{"compound": "AuAg2InSn", "space_group": "Fmm2, No. 42", "method": "DFT-PBEsol", "remark": "doubtful: the cell and its end members may not have kept one structure", "energy of mixing ΔE_mix (reference states: AuAg2In2 and AuAg2Sn2, both in space group I4mm) [meV atom⁻¹]": 18.86}
{"compound": "Au2Ag4InSn3", "space_group": "Amm2", "method": "DFT-r2SCAN", "remark": "doubtful: the cell and its end members may not have kept one structure", "energy of mixing ΔE_mix (reference states: AuAg2In2 and AuAg2Sn2, both in space group I4mm) [meV atom⁻¹]": 11.87}